Computed values

antipolar Pbca HfO2 (100) slab in vacuum (6 cation layers), indexed on a 10.0 × 5.2 × 5.0 Å cell, with 1 × (O replaced by NH) on each face per 26 Å² cell by PBEsol on r²SCAN+rVV10 geometries (remark: not checked against measurements; the bare film is only metastable) -> energy change from the bare film (per O replaced by NH, taking up NH3 and giving off H2O, negative if favorable) 1.170 eV
lone H ad-atom on Os(0001) by transition-state theory on PBEsol with r²SCAN+rVV10's prefactor (remark: the same calculation in r2SCAN+rVV10 missed its lab check on barriers; only a scale, as the barrier is under 3 kT) -> rate per path of hopping in the easiest direction (250 °C) 1.2e+12 s⁻¹, rate per path of hopping in the easiest direction (400 °C) 2.1e+12 s⁻¹
pre-reactive complex for the protonolysis reaction TaCl5 + CH3SH → Ta(CH3S)Cl4 + HCl in the gas phase, singlet by PW6B95-D3(BJ)//ωB97X-D3(BJ) (remark: not checked against measurements) -> enthalpy at 298 K relative to the separated reactants -74.2 kJ/mol
NaCl-type MgO supercell (16 f.u.) with 1 Ti and 2 Li substituting for Mg, lowest arrangement found, stress-free, space group I4/mmm, pseudocubic axes a ≤ b ≤ c by PBEsol (remark: the same calculation in PBEsol on the r2SCAN+rVV10 structure missed its lab check) -> optical permittivity along a 3.48, optical permittivity along b 3.48, optical permittivity along c 3.48